When model 2 of the a-SiO₂/a-InGaZnO₄ interface with a nearby O vacancy and added Cl (1.3 Å into the amorphous InGaZnO4 from interface 2) is calculated with HSE06 (remark: one site in one model; a lower structure may be missing; not checked against measurements), the energy change on passivation, atoms exchanged with Cl₂ molecules, Fermi level at midgap of amorphous InGaZnO₄ (negative if exothermic) is -0.38 eV and the reaction energy of passivation by HCl with release of 1/2 H₂, Fermi level at midgap of amorphous InGaZnO₄ (negative = exothermic) is 0.60 eV.